First-principles data

* wurtzite aluminium nitride, Be-Si pair (Be_Al–Si_Al), charge +1, spin 1/2, about Cs symmetry, nucleus: Al with 4 N at 1.87 to 1.89 Å, 1.89 Å from the atom with the most spin: HSE06 (remark: the isotropic part lacks core polarization) ²⁷Al isotropic hyperfine coupling constant -27.5 MHz, b(²⁷Al) = (A_∥ − A_iso)/2 1.20 MHz